Computed values

We ran PBE on ordered SrHf0.5Zr0.5SO2 (I4/m) (remark: doubtful: it includes the strain energy of another functional's geometry) and found that its ΔH_mix relative to Sr2HfZrO6 (I4/m) and Sr2HfZrS6 (I4/m) is 93.60 meV atom⁻¹.